Computed values

r2SCAN+D3(BJ)-ATM gives Zn7Mg5Ge6O24 (space group P1) (remark: doubtful: it includes the strain energy of another functional's geometry) a mixing enthalpy with respect to R-3 Zn2GeO4 and R-3 Mg2GeO4 of -1.962 meV atom⁻¹.